{"formula": "magnesiochromite (magnesium chromite)", "case": "temperature: 600", "xc": "r²SCAN+U", "share of the heat-carrying phonons' scattering that is by four-phonon collisions at 600 K by the Boltzmann equation in r2SCAN+U [%]": 7.0, "free path beyond which half of the heat is carried at 600 K by the Boltzmann equation in r2SCAN+U [nm]": 88.4}
{"formula": "α-chromium(III) oxide", "case": "temperature: 600", "xc": "r²SCAN+U", "share of the heat-carrying phonons' scattering that is by four-phonon collisions at 600 K by the Boltzmann equation in r2SCAN+U [%]": 4.3, "free path beyond which half of the heat is carried at 600 K by the Boltzmann equation in r2SCAN+U [nm]": 41.6}